First-principles data

Formula; Functional; Average volume per atom [Å³ per atom]
phenacite-type Ge3N4; DFT-LDA; 12